DFT results

Calculations on AsPTe<sub>3</sub> in Cm with LDA yield a volume of 26.7 Å³ per atom.
Calculations on Ba2NCl in R-3m with PBEsol yield a volume of 26.7 Å³ per atom.